CuLiO (space group I4/mmm); HSE06; calculated band gap 2.34 eV
BaKP2Si (space group Fmmm); r2SCAN; formation energy -0.71 eV per atom